- HfTi5C3 [C2/m], neutral C vacancy (site 2 of 4), 36-atom cell: DFT (PBEsol) density of electronic states g(E) within roughly 0.4 eV on either side of the Fermi level 0.771 states/eV per atom